Simulation summary

* MgO [Fm-3m], B on Mg's site, charge 0, C3v symmetry, local vibrational mode: the 2nd highest of 2, 2-fold degenerate: r2SCAN (remark: its lab check passed, but had no case like this) harmonic wavenumber 762 cm-1, harmonic wavenumber (from the fewer displacements used to compare functionals) 764 cm-1, harmonic wavenumber (¹⁰B in place of ¹¹B at the defect's B) 783 cm-1
* low-cristobalite SiO2(101) (single-silanol coverage: 4.9 nm⁻²), gain peak (mostly the O-H stretch of hydrogen-bonded OH bonded to Si) in the infrared difference spectrum (after less before, reacting groups only, field normal to the surface, 20 cm-1 line width) of the step O-H* + MoOCl4 → O-MoOCl3* + HCl, cell covering 1.6 square nanometres: r2SCAN+rVV10 (remark: such values missed their lab check in r2SCAN+rVV10; the product may have lower forms) harmonic wavenumber 3672 cm-1